Computed values

- HfBa₂Te₄ (P2₁/m, #11): r²SCAN+rVV10 shear modulus 8.0 GPa, Young's modulus E 21.7 GPa, transverse contraction ratio 0.36, mass density 5.77 g/cm3, K 24.2 GPa, elastic anisotropy index Aᵁ 11
- Ba2Au3GaAl4 (P-4m2): r²SCAN shear modulus 28.0 GPa, Young's modulus E 74.2 GPa, transverse contraction ratio 0.32, mass density 7.65 g/cm3, K 69.8 GPa, elastic anisotropy index Aᵁ 0.49
- ScFe4Al8 (I4/mmm): r²SCAN shear modulus 90.2 GPa, Young's modulus E 217 GPa, transverse contraction ratio 0.21, mass density 4.36 g/cm3, K 123 GPa, elastic anisotropy index Aᵁ 0.28
- SnAgLa₃Se₇ (P6₃, #173): r²SCAN+rVV10 shear modulus 27.8 GPa, Young's modulus E 71.5 GPa, transverse contraction ratio 0.29, mass density 6.24 g/cm3, K 55.5 GPa, elastic anisotropy index Aᵁ 0.15 [measured: density 6.29 g/cm³ (hexagonal, single crystal, X-ray density)]
- FePd3Cu (Cmcm): r²SCAN shear modulus 62.5 GPa, Young's modulus E 168 GPa, transverse contraction ratio 0.34, mass density 10.6 g/cm3, K 178 GPa, elastic anisotropy index Aᵁ 1.6
- CoMgKH₆ (P312, #149): r²SCAN shear modulus 17.6 GPa, Young's modulus E 45.1 GPa, transverse contraction ratio 0.28, mass density 2.05 g/cm3, K 32.4 GPa, elastic anisotropy index Aᵁ 1.5
- In₂Cu₂PdIrTi₂ (P-4m2, #115): r²SCAN shear modulus 34.4 GPa, Young's modulus E 96.3 GPa, transverse contraction ratio 0.40, mass density 9.99 g/cm3, K 158 GPa, elastic anisotropy index Aᵁ 6.3
- CoZnAg₂F₆ (P2₁/c, #14): r²SCAN+U shear modulus 25.3 GPa, Young's modulus E 69.9 GPa, transverse contraction ratio 0.38, mass density 6.04 g/cm3, K 99.2 GPa, elastic anisotropy index Aᵁ 0.09